Computed values

Within r²SCAN, Y2C electride (R-3m) is found to have a width of the energy window where the principal components of Re ε differ in sign of 0.00 eV, a chroma of 9, a L* colour parameter of 65, a colour coordinate a* of 2, a colour coordinate b* of 8 and a lowest principal plasma energy of 1.69 eV.

Within r²SCAN, GaNi (P6/mmm) is found to have a width of the energy window where the principal components of Re ε differ in sign of 0.00 eV, a chroma of 8, a L* colour parameter of 82, a colour coordinate a* of 2, a colour coordinate b* of 8 and a lowest principal plasma energy of 3.07 eV.

Within r²SCAN+rVV10, ZrCuKTe3 (Cmcm) is found to have a width of the energy window where the principal components of Re ε differ in sign of 0.00 eV, a chroma of 16, a L* colour parameter of 69, a colour coordinate a* of -3, a colour coordinate b* of 15 and a solar absorptivity of a planar surface of 65 %.

Within r²SCAN, CaNiCd2 (Cmcm) is found to have a width of the energy window where the principal components of Re ε differ in sign of 0.00 eV, a chroma of 7, a L* colour parameter of 84, a colour coordinate a* of -2, a colour coordinate b* of 7 and a lowest principal plasma energy of 3.59 eV.

Within r²SCAN, Zn2Mg3Ba (P6/mmm) is found to have a width of the energy window where the principal components of Re ε differ in sign of 0.00 eV, a chroma of 1, a L* colour parameter of 85, a colour coordinate a* of 1, a colour coordinate b* of -1 and a lowest principal plasma energy of 4.51 eV.

CaCuIn2 (Cmcm) was studied in r²SCAN+rVV10, where its width of the energy window where the principal components of Re ε differ in sign equals 0.00 eV, its chroma equals 3, its L* colour parameter equals 81, its colour coordinate a* equals -3, its colour coordinate b* equals 0.00 and its lowest principal plasma energy equals 4.20 eV.

Within r²SCAN+rVV10, Ga3CuBa (I4mm) is found to have a width of the energy window where the principal components of Re ε differ in sign of 0.00 eV, a chroma of 5, a L* colour parameter of 79, a colour coordinate a* of 2, a colour coordinate b* of 5 and a lowest principal plasma energy of 4.54 eV.

In4Pt4Mg (R-3m) was studied in r²SCAN, where its width of the energy window where the principal components of Re ε differ in sign equals 0.00 eV, its chroma equals 16, its L* colour parameter equals 82, its colour coordinate a* equals 3, its colour coordinate b* equals 15 and its lowest principal plasma energy equals 4.57 eV.

NbSeS (Cm) was studied in r²SCAN, where its width of the energy window where the principal components of Re ε differ in sign equals 0.13 eV, its chroma equals 23, its L* colour parameter equals 70, its colour coordinate a* equals 0.00, its colour coordinate b* equals 23 and its lowest principal plasma energy equals 0.64 eV.

Within r²SCAN+rVV10, Rb2Cd3SnBi4 (P-4m2) is found to have a width of the energy window where the principal components of Re ε differ in sign of 0.00 eV, a chroma of 7, a L* colour parameter of 74, a colour coordinate a* of -6, a colour coordinate b* of -2 and a lowest principal plasma energy of 1.87 eV.

HgLi2 (P6/mmm) was studied in r²SCAN, where its width of the energy window where the principal components of Re ε differ in sign equals 0.26 eV, its chroma equals 1, its L* colour parameter equals 94, its colour coordinate a* equals 0.00, its colour coordinate b* equals 1 and its lowest principal plasma energy equals 6.61 eV.

Within r²SCAN, Pd2SrSi2 (P4/nmm) is found to have a width of the energy window where the principal components of Re ε differ in sign of 0.00 eV, a chroma of 12, a L* colour parameter of 85, a colour coordinate a* of 0.00, a colour coordinate b* of 12 and a lowest principal plasma energy of 3.54 eV.

Within r²SCAN, MgHg5Zn2 (Amm2) is found to have a width of the energy window where the principal components of Re ε differ in sign of 0.00 eV, a chroma of 2, a L* colour parameter of 93, a colour coordinate a* of -1, a colour coordinate b* of 1 and a lowest principal plasma energy of 6.07 eV.

Within r²SCAN, WTa2 (I4/mmm) is found to have a width of the energy window where the principal components of Re ε differ in sign of 0.00 eV, a chroma of 1, a L* colour parameter of 76, a colour coordinate a* of 1, a colour coordinate b* of 1 and a lowest principal plasma energy of 5.94 eV.

PtGe2 (platinum digermanide) (Pnnm) was studied in r²SCAN, where its width of the energy window where the principal components of Re ε differ in sign equals 0.12 eV, its chroma equals 6, its L* colour parameter equals 72, its colour coordinate a* equals 0.00, its colour coordinate b* equals -6 and its lowest principal plasma energy equals 3.83 eV.

Within r²SCAN, SrPdIn4 (Cmcm) is found to have a width of the energy window where the principal components of Re ε differ in sign of 0.00 eV, a chroma of 4, a L* colour parameter of 87, a colour coordinate a* of 1, a colour coordinate b* of 4 and a lowest principal plasma energy of 4.23 eV.